Calculations on neutral Va_S in SnGeSSe [R3m] (cell size N_atoms = 28) with LAK yield a theoretical energy separation between the highest filled and lowest empty states of 0.000 eV.
With optB88-vdW, we obtain for a sheet of W₄S₃O₅ [Cm] (1L) a theoretical energy band gap of 1.42 eV.
Calculations on YScN₂ [P4/mmm] with AM05 (remark: doubtful: it includes the strain energy of another functional's geometry) yield an enthalpy of mixing ΔH_mix from the Fm3̄m end members ScN and YN of 91.54 meV per atom.
Calculations on a sheet of 3R-MoSe₂ (3 monolayers) with rev-vdW-DF2 (remark: doubtful) yield an ionization potential of 5.26 eV.
With PBEsol, we obtain for a sheet of SnSe an a of 4.236 Å, a b of 4.249 Å, a mean nearest-neighbour distance of 2.695 Å, a thickness d from the bottommost to the topmost atom of 2.704 Å and an average distance d_avg from Sn to the 5 nearest atoms of 2.940 Å.
Calculations on a sheet of InSbSeTe₂ [R3m] (1L) with HSE03 yield a theoretical energy band gap of 0.91 eV.
Calculations on neutral Inᵢ in In₃SbBi₂ [Pmm2] (24-atom host supercell, chemical potentials taken from the elemental phases) with LDA (remark: doubtful: it includes the strain energy of another functional's geometry) yield an E_f of 0.87 eV.
With PBE, we obtain for the (11-20) surface of Si2GeSn [P3m1] (4.1 Å film, hydrogen-capped) a slab thickness between the outermost non-H nuclei of 2.144 Å and a d_min (non-H atoms only) of 2.400 Å.